Q: What does DFT (r2SCAN) give for Si: the Si(001) surface with 1 B and 2 Ga added, structure a37ada?
A: The energy difference ΔE with respect to the starting configuration is -0.51 eV.